At the PBE+D3(BJ) level, substitutional I in t-Te ((0001)-oriented, in-plane biaxial strain of +1.2%, 1 of 27 sites doped) shows a lattice constant a of 4.367 Å, a lattice constant c of 6.014 Å, a mean distance from the doped site to its 2 nearest neighbours of 3.101 Å and a change in volume per atom of 1.153 %.
According to r2SCAN+rVV10, a P-on-Te substitution (site 3 of 4) in hexagonal GeSb₄Te₇ (on 1 of 21 sublattice sites) has a calculated gap between filled and empty levels of 0.000 eV.
At the PET-MAD-S 1.6 (machine-learned potential) level, HfSnS₂Se₂ [P2/m, no. 10] (remark: doubtful: it includes the strain energy of another functional's geometry) shows an energy of formation of -1.0 eV/atom.
At the LDA level, a S-on-F substitution in PbF₂ [R3̄m, no. 166] ((111)-oriented, in-plane biaxial strain of -3%, 1 of 16 sites doped) (remark: doubtful: it includes the strain energy of another functional's geometry) shows a substitution energy of 5.8 eV.
Experiment gives AlN (wurtzite, P63mc) an electron affinity of 1.9 eV (298 K). According to HSE06@PBE, the (10-10) surface of wurtzite AlN [P63mc] (10.8 Å film) has an electron affinity of 2.7 eV.
According to optB88-vdW, Pd₃CuSn₄(101̄0) [P3̄m1, no. 164] (10.7-Å-thick slab) has a work function of 4.2 eV.
At the MACE-MPA-0+D3(BJ) (machine-learned potential) level, a neutral Sb antisite on the Te site (site 9 of 9) in BiSb₅Te₉ [P1, no. 1] (relative to the pure elements, supercell of 30 atoms) shows a defect formation energy of 0.7 eV.
According to PET-OMat-S (machine-learned potential), Ru2Ni3Si10 [Immm] has a volume of 14 Å³/atom.
According to GGA-PBE, ZrTiO₄(100) [I4̄m2, no. 119] (7.8-Å-thick slab) (remark: doubtful: it includes the strain energy of another functional's geometry) has a surface energy of 0.6 J/m2.
According to GGA-PBE, a freestanding sheet of TiSnSe₃S has a work function of 5.8 eV.
At the GGA-PBE level, a neutral vacancy on the Ta sublattice (site 2 of 2) in Ta₄MnS₈ [P6₃/mmc, no. 194] (relative to the pure elements, supercell of 26 atoms) shows a defect formation energy of 4.6 eV.
At the PET-OMat-S (machine-learned potential) level, IrNiSi₂ [Pmc2₁, no. 26] (remark: without LO-TO splitting) shows a top optical phonon of 418 cm-1.
At the r²SCAN level, Au substituting for Pt in RuPtAl2 [Fm-3m] (1 in 8) shows a density of states within about 0.4 eV of the Fermi level of 0.359 states/eV per atom.
According to GGA-PBEsol, Sn₂SSe(112̄0) [R3̄m, no. 166] (8.3-Å-thick slab) has an electron affinity of 3.8 eV.
When CsCl (Pm-3m) is measured, the ionisation energy is 7.71 eV (photoelectric threshold). At the GGA-PBE level, the (001) surface of rock-salt CsCl [Fm-3m] (3.4 Å film) shows an ionization energy of 5.6 eV.
At the r²SCAN level, a (100) slab of SiO₂ (approximately 13 Å thick, with S on the outermost O sites) shows an ionization energy of 4.5 eV.
At the HSE06@PBE level, a neutral Mo antisite on the S site in a sheet of MoS₂ (36-site supercell) (remark: doubtful) shows a calculated widest gap near the Fermi level of 1.456 eV.
According to GGA-PBEsol, a neutral Ta antisite on the Ti site (site 2 of 3) in TaTi₃Si₄ [Pmmm, no. 47] (32-site supercell) has a density of states within about 0.4 eV of the Fermi level of 0.577 states/eV per atom.
At the AM05 level, a P-on-Si substitution (site 1 of 7) in GeSi₇ [Pm, no. 6] (on 1 of 28 sublattice sites) (remark: doubtful: it includes the strain energy of another functional's geometry) shows a substitution energy of 0.3 eV.
At the GGA-PBEsol level, a Cu-on-Sn substitution in Sn₃PbSe₄ [Pm3̄m, no. 221] (on 1 of 12 sublattice sites) shows a lattice constant a of 5.937 Å, a mean distance from the doped site to its 6 nearest neighbours of 2.774 Å and a change in volume per atom of -2.817 %.
According to r2SCAN+D3(BJ)-ATM, Sc₇InN₈ [C2/m, no. 12] has an energy of formation of -2.0 eV/atom.
At the GGA-PBE level, HfZr₂N₃(001) [I4/mmm, no. 139] (13.8-Å-thick slab) shows a work function of 2.2 eV.
At the GGA-PBEsol level, a neutral Sc antisite on the Y site (site 1 of 2) in Y₂Sc₂InN₅ [R3m, no. 160] (30-site supercell) shows a calculated widest gap near the Fermi level of 0.535 eV and a calculated gap between filled and empty levels of 0.535 eV.
According to GGA-PBEsol, Na₄BrCl₃ [Pm3̄m, no. 221] has a shear modulus (Hill average) of 14.53 GPa, a Young's modulus (Hill average) of 36.60 GPa, an energy of mixing from NaCl and NaBr in the Fm-3m structure of 9.360 meV/atom, a Poisson's ratio (Hill average) of 0.259, a longitudinal speed of sound in a polycrystal of 4.213 km/s and a transverse speed of sound in a polycrystal of 2.403 km/s.